Simulation summary

[ωB97M-V//ωB97X-D3(BJ)] the gas-phase dissociative ionization e⁻ + Si(CF3)Cl2 → Si(CF3)Cl + Cl⁺ + 2 e⁻ (remark: not checked against measurements): thermodynamic threshold (T = 0 K) = 16.10 eV
[rev-vdW-DF2] Mo(CH2CHCH2)2 adsorbed on Mo(110): shortest molybdenum-molybdenum bond from adsorbate to surface = 2.42 Å, minimum adsorbate–surface C–Mo distance = 2.12 Å, internal Mo-C bond length of the adsorbate = 2.42 Å, longest carbon-carbon bond length in the adsorbate = 1.50 Å
[LAK with a full core hole on r2SCAN geometries] low-density a-InGaZnO4 (ρ = 5.53 g/cm³), O atom (neighbours Ga at 1.87 Å (which has 4 O), Zn at 2.01 Å (4 O), In at 2.14 Å (5 O), In at 2.43 Å (5 O)), undefected host, quenched structure no. 4, broadening width 1 eV, energies corrected to reproduce the experimental peak in ZnO (remark: such values missed their lab check; a learned potential made the glass): E_onset (O K-edge, σ = 0.25 Mb) = 532.23 eV, centroid energy of the O K-edge absorption spectrum between 528 and 548 eV = 538.25 eV, energy of the 1st of 3 peaks in the oxygen K-edge X-ray absorption spectrum = 534.1 eV, photon energy of O K-edge absorption peak 2 of 3 = 535.4 eV, energy of the 3rd of 3 absorption maxima at the oxygen K edge = 539.7 eV
[PBEsol on HSE06 geometries] diamond cubic Si (Fd-3m), vacancy of Si next to interstitial Li, charge +1, spin 1, about Cs symmetry (remark: such values missed their lab check; not corrected for spin contamination; values under 150 MHz may be the supercell's): spin-spin contribution to the zero-field splitting D = 603 MHz, unsigned ZFS E value (electron spin dipolar term only) = 18 MHz
[PBEsol ΔSCF on r2SCAN+rVV10 geometries] bare NiSi(010), in the setting Pnma, whose b is the shortest axis, Si atom (bonded to 4 Cl, and to Si of the surface) of intact adsorbed SiCl4, coverage 0.89 per nm² (remark: its lab check passed, but had no case like this; the thin slab distorts; the surface is metastable, as it has a lower form; at best metastable, as a reacted form is lower): Si 2p3/2 core-electron binding energy (CEBE) from EF on a scale anchored to one measured line = 101.85 eV, ΔBE(Si 2p3/2) vs. the substrate peak = 2.09 eV
[ωB97X-D3(BJ)] gaseous Al(C2H5)2(CH3): total dipole moment = 0.10 D
[r2SCAN ΔSCF] non-crystalline In–Ga–Zn oxide with [In]:[Ga]:[Zn] = 10:1:1, In atom (with a share of the trapped electrons; neighbours O at 2.10, 2.13, 2.16 and 2.35 Å; nearest metal In at 2.83 Å; 3.87 Å from the defect) at interstitial H (charge -1; as a hydroxyl; nearest metals Ga at 2.4 Å, In at 2.8 Å, In at 3.0 Å, In at 3.1 Å and In at 3.1 Å) (remark: not checked against measurements; a learned potential made the glass; metals trap two of the electrons, and in HSE06 such forms are almost never as stable as charge +1; includes a lasting rearrangement of the glass; without the cell's charged background, about 0.2 eV higher per unit of positive charge): In 3d binding energy relative to the average for indium in the defect-free film = -0.12 eV
[r2SCAN with HSE06 band edges] triclinic HfZrO4 (P-1), H on the O site (H_O), ordered alloy, 2i site coordinated by 1 Hf, 2 Zr and 1 O (mean distance 2.20 Å), growth conditions minimizing the formation energy, μ_H = -0.71 eV and μ_O = -5.38 eV referenced to the elemental phases (remark: not checked against measurements): formation energy in the +1 charge state with the Fermi level at the valence band maximum = -3.53 eV, formation energy in the -1 charge state with the Fermi level at the valence band maximum = 6.46 eV, defect formation energy at mid-gap = -0.84 eV
[r2SCAN+rVV10] α-cristobalite SiO2(101) with 2.4 OSiMe3 and 2.4 OH per nm², etch step (*O)Si(CH3)3 + H2O(g) → (*O)Si(CH3)2(OH) + CH4(g) (H2O replacing CH3), 1.63 nm² cell: Si-O separation at the saddle point (bond formed in the reaction) = 1.82 Å, C-H separation at the saddle point (bond formed in the reaction) = 1.55 Å, O-H separation at the saddle point (bond broken in the reaction) = 1.10 Å, Si-C separation at the saddle point (bond broken in the reaction) = 2.22 Å, lower bound on the imaginary frequency of the first-order saddle point = 1019 1/cm
[r2SCAN + defect scattering theory] PtSi (Pnma), Ni on Si's site (remark: not checked against measurements; the crystal distorts easily, so it may depend on the cell): direction-averaged residual resistivity per atomic percent in the dilute limit = 14.7 μΩ cm per at.%
[transition-state theory on r2SCAN+rVV10] clean Ru(0001) surface, 1,2-ethanedithiol adsorbed, 1.01 nm² supercell: Arrhenius Ea for molecular desorption at 250 °C = 2.89 eV, log10 of the pre-exponential for desorption of the adsorbed molecule without reaction, in s⁻¹, at 250 °C = 19.2, log10 of the rate constant for non-dissociative desorption in s⁻¹ at 150 °C = -15.3, log10 of the rate constant for non-dissociative desorption in s⁻¹ at 250 °C = -8.7, log10 of the rate constant for non-dissociative desorption in s⁻¹ at 350 °C = -4.3, log10 of the rate constant for non-dissociative desorption in s⁻¹ at 450 °C = -1.1
[HSE06] cubic C (Fd-3m), K interstitial defect (K_i), minimum-energy geometry along the jump path (remark: a doubtful electronic state; the same calculation in r2SCAN missed its lab check): minimum eigenvalue of the elastic dipole tensor P(q = +1), electron chemical potential at the VBM (positive for a defect that expands the host) = 18.2 eV, middle principal elastic dipole moment at charge +1, Fermi level at VBM (sign convention: positive expands the crystal) = 18.2 eV, maximum eigenvalue of the elastic dipole tensor Pij for q = +1 and EF = E_VBM (positive = expansive) = 119.6 eV
[r2SCAN+rVV10] amorphous HfO2 with 6.7 OH per nm², reaction [I]* + Hf(NMe2)4 → NMe2* + [I]Hf(NMe2)3 (Hf(NMe2)4 = tetrakis(dimethylamido)hafnium) at a full inhibitor layer of iodoethane (bound by EtI → C2H5* + I*; 1.7 per nm²), less one molecule per cell,, 1.19 nm² cell (remark: not checked against measurements; from a constrained structure, not a true saddle; one patch of a glass that a learned potential made; the constraint may raise the top): energy of the transition state with respect to the separated reactants = -0.31 eV, surface reaction barrier starting from the adsorbed state = 1.25 eV
[r2SCAN] 3C-SiC (F-43m), Zr on the Si site (Zr_Si): net atomic charge of Zr from Bader analysis, defect charge state 0 = 2.02 e
[transition-state theory with Eckart tunneling on PBE0-D3(BJ)//ωB97X-D3(BJ)] gas-phase reaction Al(CH3CH(CH3)O)(CH3)2 + Si(OCH3)(OSiH3)3 → Al(CH3CH(CH3)O)(CH3O)(CH3) + Si(CH3)(OSiH3)3, second reactant: a molecular model of a methoxy group; surface modeled: silica (remark: not checked against measurements): log₁₀ of the rate coefficient in cm³ molecule⁻¹ s⁻¹ at 100 °C in the high-pressure limit = -22.0, log₁₀ of the rate coefficient in cm³ molecule⁻¹ s⁻¹ at 200 °C in the high-pressure limit = -21.4, log₁₀ of the rate coefficient in cm³ molecule⁻¹ s⁻¹ at 300 °C in the high-pressure limit = -20.9, log₁₀ of the rate coefficient in cm³ molecule⁻¹ s⁻¹ at 400 °C in the high-pressure limit = -20.5
[rev-vdW-DF2] reaction Ni(Me-amd)2* → Ni(Me-amd)* + Me-amd* on Al/Ni-terminated NiAl(110), Me-amd: N,N'-dimethylacetamidinate (remark: this method missed its lab check; the saddle has no imaginary mode on a rigid slab): activation energy (Ea) relative to the adsorbed reactant state = 0.42 eV, ETS relative to the gas-phase reactant = -2.91 eV
[ωB97M(2)//PBE0-D3(BJ)] the gas-phase reaction [AlCl2(NEtMe)]2 → 2 AlCl2(NEtMe) (remark: not checked against measurements): 298 K dissociation enthalpy = 279.6 kJ mol⁻¹
[harmonic transition-state theory on r2SCAN+rVV10//rev-vdW-DF2] the reaction SiH2Br2* → SiHBr2* + H* on Si/Ti-terminated C54-TiSi2(131) (axes a < b < c) (remark: the same calculation in rev-vdW-DF2 missed its lab check on barriers; an adsorbate has partly split; the barrier may be too low, as DFT didn't follow the whole path; it probably has a faster way to split): log10 of the forward rate constant in s⁻¹ at 200 °C = 9.8, log10 of the forward rate constant in s⁻¹ at 300 °C = 10.4, log10 of the forward rate constant in s⁻¹ at 400 °C = 10.8
[PBEsol] Ga and La co-doped wurtzite AlN (16.7% and 16.7% of cation sites, respectively), fully relaxed Al32Ga8La8N48 supercell, one special quasi-random structure (remark: the same calculation in r2SCAN+rVV10 missed its lab check): electronic dielectric constant in the basal plane = 5.91, ε∞ parallel to c = 5.97
[transition-state theory on r2SCAN+rVV10] RuAl(110) with a terrace Cl coverage of 6.0 nm⁻², etch step *AlCl + *Cl → AlCl2(g) (the Al is an adatom, and takes Cl from the terrace), 1.00 nm² surface cell (remark: not checked against measurements; its electronic state is in doubt; r2SCAN+rVV10's magnetism here may be an artefact; the products lie above the transition state): log10(k/s⁻¹) for barrier crossing at 25 °C = 8.2, log10(k/s⁻¹) for barrier crossing at 250 °C = 10.2, log10(k/s⁻¹) for barrier crossing at 600 °C = 11.3
[rev-vdW-DF2] the sublimation 1/2 Al2(C8H15N2)2(Et)4(s) → AlC12H25N2(g) (C8H15N2 has SMILES CCC(C)N=C1CCC[N-]1), molecular crystal, space group P21/c, 2 formula units per primitive cell (remark: this method missed its lab check on differences between like compounds; this functional's sublimation energies depend on the pseudopotentials): electronic sublimation energy (no vibrational corrections) = 142.2 kJ mol⁻¹, estimated sublimation enthalpy ΔH_sub at 298 K (static ΔE_sub − 2RT) = 137.2 kJ mol⁻¹
[PBEsol on r2SCAN geometries] Mo atom dissolved interstitially in amorphous W39Si23N38, initially placed in the largest voids and relaxed, averaged over sites (remark: the same calculation in r2SCAN missed its lab check; a learned potential made the glass; the glass settled further at some sites; single hops understate the barrier to diffusion): lowest single-hop migration barrier = 2.06 eV, saddle-point energy of the lowest-barrier hop relative to bulk Mo = 1.83 eV
[ωB97M-V//ωB97X-D3(BJ)] gaseous BHF2, name: difluoroborane (remark: not checked against measurements; DFT may falsely share the charge between the ion's pieces): adiabatic ionization energy (the cation is much stretched) = 12.93 eV
[transition-state theory on rev-vdW-DF2//r2SCAN+rVV10] bare Cu(111), tetrakis(dimethylamido)hafnium adsorbed on a full inhibitor layer of hexanethiol (bound by HexSH → C6H13S* + ½ H2; 6.1 per nm²), less one molecule per cell,, 1.48 nm² cell, gas at 10 Pa (remark: not checked against measurements; with estimated vibrations): log10 θeq of the intact molecule at 250 °C, neglecting reactions = -11.1